PBEsol predicts that AlB2-type B2Y has a bulk modulus K of 173 GPa.
diffusion Monte Carlo on cohesion (with LDA's fixed nodes, against r²SCAN) gives A-type O3Y2 a DMC correction to the cohesive energy of 0.04 eV atom⁻¹.
r²SCAN+U gives CoF6Mg (C2/m, #12) a calculated VBM–CBM gap of 1.87 eV.
r²SCAN predicts that Ta4NbRe3 (Pmmm) has a G of 125 GPa and a Young's modulus E of 325 GPa.
r²SCAN predicts that DyFe6GaGe5 (P-6m2, #187) has a mass density of 8.32 g/cm^3, a decomposition energy (negative if stable) of -15 meV per atom and a density of states at the Fermi level of 0.34 per eV per atom.
r²SCAN predicts that the (013) surface plane of MnMoP (Pnma, #62) has a work function φ of 4.08 eV.
r²SCAN predicts that GaVO4 (P2/c) has a mass density of 5.31 g/cm^3, a decomposition energy (negative if stable) of 40 meV per atom and a crystal binding energy relative to isolated atoms of 5.44 eV atom⁻¹.
r²SCAN gives Cd3Mg2S4Te (P1, #1) a magnetic moment of 0.00 μ_B/atom.